When Y₂NiAg in No. 123 is calculated with r²SCAN, the distance between the nearest yttrium and nickel atoms is 2.94 Å and the distance between the nearest yttrium and silver atoms is 3.13 Å.
We ran r²SCAN on TiVS₃ in No. 148 and found that its distance between the nearest titanium and sulfur atoms is 2.42 Å and its distance between the nearest vanadium and sulfur atoms is 2.44 Å.
When LiICl₄ in No. 14 is calculated with r2SCAN+rVV10, the distance between the nearest lithium and chlorine atoms is 2.47 Å and the distance between the nearest iodine and chlorine atoms is 2.52 Å.
When C7H13BCl3NTi in P21 is calculated with r2SCAN+rVV10, the distance between the nearest hydrogen and carbon atoms is 1.08 Å, the closest C–C contact distance is 1.40 Å, the distance between the nearest nitrogen and carbon atoms is 1.40 Å, the distance between the nearest nitrogen and boron atoms is 1.47 Å and the distance between the nearest titanium and chlorine atoms is 2.23 Å.